crystal; symmetry; case; functional; remark; result
amorphous indium gallium zinc oxide with an atomic ratio of In:Ga:Zn = 2:1:2; -; "Ga atom (with a share of the trapped electrons; neighbours O at 1.88, 1.89 and 1.95 Å; nearest metal Zn at 2.46 Å; 1.91 Å from the defect) at an O vacancy (charge 0; the missing O was bonded to 1 Ga and 3 Zn; nearest metals Zn at 1.2 Å, Ga at 1.9 Å, Zn at 2.3 Å, Zn at 2.6 Å and Zn at 3.6 Å)"; DFT-r2SCAN; "such values missed their lab check; a learned potential made the glass"; "⁷¹Ga NMR quadrupolar coupling parameter C_Q 18.5 MHz; asymmetry ηQ of the quadrupole coupling tensor 0.65"
tetragonal iridium dioxide; P4_2/mnm; rutile type, tensile loading in the [001] direction, transverse and shear stresses relaxed; DFT-PBEsol; "not checked against measurements; in r2SCAN an instability sets in before the peak"; engineering strain corresponding to the ideal tensile strength 17.5 %
the reaction TaBr5(g) + 5 N2H4(g) → TaN(s) + 2 N2(g) + 5 HBr(g) + 5 NH3(g); -; -; r²SCAN+rVV10//rev-vdW-DF2; this method missed its lab check, putting depositions too far uphill; "reaction energy without zero-point or thermal corrections -3.98 eV; ΔG_rxn (200 °C, each gas at 1 bar) -8.76 eV; ΔG_rxn (300 °C, each gas at 1 bar) -9.57 eV; ΔG_rxn (400 °C, each gas at 1 bar) -10.37 eV"
amorphous Al2O3 bearing 7.2 OH groups per square nanometer; -; "surface Al atom (bonded to 4 O, and to N of the adsorbate; 1.7 Å below the adsorbate-free surface's top heavy atom) beside intact adsorbed Zr(NEtMe)4, at a coverage of 0.45/nm²"; r²SCAN on r²SCAN+rVV10 geometries; "one small patch, and a learned potential made the glass; the surface is metastable, as it has a lower form; at best metastable, as a reacted form is lower; a bond of the surface opens"; "ground-state Bader charge of Al 2.50 e; Bader atomic charge q(Al) in the core-hole final state, hole charge counted 2.89 e"
RuCp2 adsorbed on bare zinc-blende ZnS(110); -; not dissociated, surface concentration 0.82E14 cm-2; HSE06-D3//r²SCAN+rVV10; the same calculation in r2SCAN+rVV10 missed its lab check; energy of adsorption, negative when adsorption is favorable -0.81 eV
single Mg atom adsorbed on Hf(0001); -; -; r²SCAN+rVV10; "this method missed its lab check on barriers; the slab's magnetism may be an artefact"; lowest-barrier direction's hop activation energy 0.150 eV
amorphous Ga2O3; -; Ga atom (bonded to 4 O at 1.82 to 1.94 Å), defect-free, quenched sample 7; DFT-r2SCAN; "such values missed their lab check; a learned potential made the glass"; "⁷¹Ga NMR quadrupolar coupling parameter C_Q 15.6 MHz; asymmetry ηQ of the quadrupole coupling tensor 0.24"
the gas-phase ion-pair formation e⁻ + PH2(SMe) → PH2⁻ + SMe⁺ (rearranged) + e⁻; -; -; PBE0-D3(BJ)//ωB97X-D3(BJ); not checked against measurements; minimum energy thermochemically required for the reaction at 0 K 9.55 eV